Simulation summary

model 2 of the SiO2/Si(001) interface, Si atom (bonded to 4 O at 1.60 to 1.63 Å; 5.7 Å into the amorphous SiO2 from the interface) in a stack / r2SCAN ΔSCF on HSE06 geometries (remark: atoms' shifts narrowly missed their lab check; one small model of the interface; the frozen core made Si's shifts 12% too large in test molecules; includes this model's interface dipole) / Si 2p BE shift (reference: mean Si⁰ peak position inside the Si layer): 4.29 eV